Computed values

G0W0@ωB97X-D3(BJ)//ωB97X-D3(BJ) run on gaseous SiF3(hfac), name: trifluoro(hexafluoroacetylacetonato)silane (remark: not checked against measurements) finished: negative of the energy of occupied level 23 relative to vacuum, counted from the highest, degenerate levels grouped = 27.0 eV, negative of the energy of occupied level 24 relative to vacuum, counted from the highest, degenerate levels grouped = 34.1 eV, negative of the energy of occupied level 25 relative to vacuum, counted from the highest, degenerate levels grouped = 37.9 eV, negative of the energy of occupied level 26 relative to vacuum, counted from the highest, degenerate levels grouped = 38.8 eV, negative of the energy of occupied level 27 relative to vacuum, counted from the highest, degenerate levels grouped = 38.9 eV